Computed values

With DFT (r2SCAN), we obtain for NaAlTe2 [P-3m1, no. 164] a θD^el of 240.3 K.
Calculations on Y2Ni2CGe2 [C2/m] (at 16 GPa) with vdW-DF2 yield a DOS within ~0.2 eV of EF of 0.676 states/eV per atom.
Calculations on AgCu [P4/mmm] (-1.5% uniaxial strain along [110]) with r2SCAN+D3(BJ) yield a DOS within ~0.2 eV of EF of 0.277 states/eV per atom and an average electron speed at the Fermi level of 10.46 10⁵ m/s.
With DFT-PBEsol, we obtain for Al6N5Sb [R3, no. 146] (remark: doubtful) a static k value of 14.3.
With RPA@r2SCAN, we obtain for ScAgCuAl [F-43m, no. 216] a formation energy per atom of -0.32 eV atom⁻¹.
With hybrid DFT (HSE06), we obtain for TaIrNi2 [P4/mmm, no. 123] a bulk modulus K of 275 GPa.
Calculations on hcp Ni [P63/mmc] with r2SCAN+rVV10 yield a bulk modulus K of 212 GPa. In the lab, Ni (phase not stated) shows a bulk modulus of 186 GPa (measurement temperature between 1 and 300 K).
With DFT-PBEsol, we obtain for FeCo4Cu8 [C2/m, no. 12] (at a pressure of 8 GPa) an electron spin polarization in an energy window around EF of -59.08 % and a max. atomic spin moment ms of 2.532 μB.
With SCAN, we obtain for InAl3AsSb3 [P3m1, no. 156] a direction-averaged hole mass mh (harmonic mean) of 0.171 m_0.
Calculations on CoNi4 [I4/mmm, no. 139] (lattice fixed to that of RhNi4) with r2SCAN+rVV10 yield a magnetic moment of 0.97 Bohr magnetons per atom.
Calculations on Au2CuAlTe4 [Aem2, no. 39] with DFT (r2SCAN) yield a unit cell dimension a of 8.653 Å, a unit-cell edge length b of 8.626 Å, a unit cell dimension c of 12.26 Å, a theoretical density of 7.220 g/cm3, an average nearest-neighbour interatomic distance of 2.614 Å and a shortest Cu–X distance (X in the first shell) of 2.554 Å.
With DFT-PBEsol, we obtain for CaPtGa6 [P4/mmm, no. 123] ((001) plane strained biaxially by -1%) a DOS within ~0.2 eV of EF of 0.302 states/eV per atom, an E_strain of 0.845 meV atom⁻¹ and a ⟨σ∥⟩ (tension positive) of -0.466 GPa.